SrCa3O4 (Pm-3m), +1% (001) biaxial strain
functional: HSE06
calculated minimum direct energy gap: 4.945 eV